- chalcopyrite LiInSe₂: strained cells' levels (r²SCAN, without spin-orbit coupling) deformation potential constant E_1 for electrons 2.2 eV